Simulation summary

O23Pb24S in Amm2, no. 38 by HSE06+D3 → calculated Eg^SOC 1.83 eV, density ρ 9.50 g/cm^3, ΔE vs. competing phases 26 meV/atom
Be8Cd8Si16As31P in P1 by r2SCANh → formation energy -0.23 eV/atom
Ba2O5Sc2 in Pbam, no. 55 by DFT-HSE06 → calculated band gap 4.19 eV
Mg6TiO8 in Fm-3m by r2SCANh → net magnetic moment μ 0.00 μB per atom
beta-O7V2Zn2 in C2/m, no. 12, (110) slab by band alignment in G0W0 (on r2SCAN's bands) (remark: about 0.7 eV more on a face of like energy) → G0W0 ionization potential 8.44 eV, EA (G0W0, most stable surface) 4.68 eV
Ga2Ge2O7 in C2/c, no. 15, (100) slab by DFT-r2SCAN → surface energy σ 0.96 J/m2
GeSc4Se3 in I4/mmm, no. 139 by DFT-r2SCAN → density ρ 4.95 g/cm^3, ΔE vs. competing phases -2 meV/atom, atomisation energy per atom 5.11 eV/atom, DOS(EF) 0.41 per eV per atom
CoFe2Si in P4/nmm, no. 129, (100) slab by DFT-r2SCAN → vacuum work function 4.80 eV